Calculated properties

CoNi2Cu [R-3m] | PET-OMat-S (machine-learned potential) | ΔH_f: 0.01 eV per atom
HfRu2P2 [No. 139] | r²SCAN | unit-cell edge length a: 3.955 Å | cell parameter along the c axis: 9.244 Å | ρ_calc: 10.17 g/cc | average nearest-neighbor distance: 2.403 Å
Sc2RuCd2 [No. 139] | GGA-PBEsol | ΔH_f: -0.42 eV per atom
CuSi2P3 [No. 44] | r²SCAN (remark: without LO-TO splitting) | highest phonon wavenumber at q = 0 (without LO–TO splitting): 529 cm⁻¹
AgAuCuZn [Pmmm] | SevenNet-l3i5 (machine-learned potential) | mean atomic volume: 15.6 Å³/atom
Cd3PBrI2 [No. 6], in the Cd3PClI2 lattice | r²SCAN (remark: without LO-TO splitting) | highest phonon wavenumber at q = 0 (without LO–TO splitting): 349 cm⁻¹
Si6C3Sn2Ge [No. 42] | SG4 | ΔH_f: 0.38 eV per atom
Ba5Bi2OSe [P4/mmm] | GGA-PBEsol | m_e*: 0.16 m₀